| Formula | Space group | Method | Volume per atom [Å³/atom] |
|---|---|---|---|
| NpYTl2O8 | Cmmm | r2SCAN | 14.9 |
| FeAgBr5 | C2/c | r2SCAN+U+rVV10 | 31.1 |